Calculated properties

Q: What does DFT (r2SCAN) give for the (10-10) surface of YPt2Sn [P63/mmc] (7.8 Å film)?
A: The density of states within about 0.2 eV of the Fermi level is 0.672 states/eV per atom.

Task: estimate the DFT-PBEsol result for ordered Sn0.4Ge0.3Si0.3 [Imm2].
Answer: energy of formation 0.1 eV per atom

Task: estimate the r²SCAN+SOC result for ZnTl2F4(100) [I4/mmm] (6.2 Å film).
Answer: ionization potential 6.2 eV

Task: estimate the PBEsol+SOC result for Ge substituting for Ga (site 2 of 3) in U3Ga5 [Cmmm] (20% Ge).
Answer: density of states within about 0.4 eV of the Fermi level 1.548 states/eV per atom

Task: estimate the hybrid DFT (HSE06) result for IrF3(11-20) [R-3c] (7.4 Å film).
Answer: surface energy 1.3 J/m²

Task: estimate the r²SCAN-L result for Ca2Ir4InGe3 [P-4m2] (remark: doubtful: it includes the strain energy of another functional's geometry).
Answer: energy of formation -0.6 eV per atom

Task: estimate the r²SCAN+D3(BJ) result for Sb_{S} in Pt2TaSSe5 [P3m1] (1 in 4).
Answer: lattice constant a 3.638 Å, lattice constant c 16.88 Å, mean distance from the doped site to its 3 nearest neighbours 2.616 Å and change in volume per atom 0.243 %

Task: estimate the rev-vdW-DF2 result for SnTiHfSe6 [Cm].
Answer: energy of formation -0.9 eV per atom

Q: What does DFT (r2SCAN) give for a (110)-oriented film of AgAuHf (about 8 Å thick, with Cu for the outermost Ag)?
A: The density of states within about 0.2 eV of the Fermi level is 0.505 states/eV per atom.

Q: What does SCAN give for V_{As} (q = 0) (site 2 of 7) in Al5In3PAs7 [Pm] (32-atom cell, from the pure elements) (remark: doubtful: it includes the strain energy of another functional's geometry)?
A: The defect formation energy is 3.5 eV.

Q: What does PBEsol+SOC give for CoFeCuGe2 [Pmma]?
A: The density of states within about 0.4 eV of the Fermi level is 0.669 states/eV per atom.

Q: What does hybrid DFT (HSE06) give for Zn substituting for Ga in Cu2InGaSe4 [I-42m] (1 in 4)?
A: The calculated widest gap near the Fermi level is 0.890 eV and the calculated gap between filled and empty levels is 0.000 eV.

Q: What does DFT (r2SCAN) give for CrLaP2O8 [P-3]?
A: The largest spin moment on one atom is 2.555 μB.

Q: What does hybrid DFT (HSE06) give for the (110) surface of YNb2Ru3 [P4/mmm] (6.7 Å film)?
A: The density of states within about 0.2 eV of the Fermi level is 0.590 states/eV per atom.

Task: estimate the DFT-PBEsol result for Pd2ZrSb(10-10) [P6_3/mmc] (3.8 Å film).
Answer: density of states within about 0.2 eV of the Fermi level 0.916 states/eV per atom

Task: estimate the r²SCAN+rVV10 result for Ga5Co2La(100) [Immm] (7.9 Å film).
Answer: work function 4.4 eV

Q: What does DFT-PBEsol give for CuNi2Ti(110) [P4/mmm] (8.6 Å film)?
A: The surface energy is 1.9 J/m².

Q: What does hybrid DFT (HSE06) give for He_{i} (q = 0) in W2InKO8 [P-3m1] (36-atom cell)?
A: The calculated widest gap near the Fermi level is 6.368 eV and the calculated gap between filled and empty levels is 6.368 eV.

Task: estimate the mBEEF result for Fe_{Li} in ilmenite NbLiO3 (1 in 8) (remark: doubtful: it includes the strain energy of another functional's geometry).
Answer: substitution energy 3.8 eV

Task: estimate the DFT-PBEsol result for Ta_{Sc} in Pd8Sc2Te [P4/mmm] (1 in 6).
Answer: substitution energy 1.4 eV

Task: estimate the evGW@r²SCAN result for In_{Bi} (q = 0) in InBi2Se4I [C2/m] (24-atom cell).
Answer: calculated widest gap near the Fermi level 1.825 eV and calculated gap between filled and empty levels 1.825 eV

Q: What does DFT-PBEsol give for AgNa2I3 [C2/m]?
A: The shear modulus (Hill average) is 9.96 GPa, the Young's modulus (Hill average) is 26.21 GPa, the Poisson's ratio (Hill average) is 0.315, the longitudinal speed of sound in a polycrystal is 2.759 km/s, the transverse speed of sound in a polycrystal is 1.433 km/s and the elastic Debye temperature is 152.8 K.

Q: What does r²SCANh give for V_{O} (q = 0) in IrRb4O4 [C2/m] (36-atom cell)?
A: The calculated gap between filled and empty levels is 0.569 eV, the net spin moment of the cell is 8 μB and the largest spin moment on one atom is 1.402 μB.

Task: estimate the PBE0 result for ordered Sn0.5Ge0.5Se [P3m1].
Answer: calculated widest gap near the Fermi level 1.027 eV and calculated gap between filled and empty levels 1.027 eV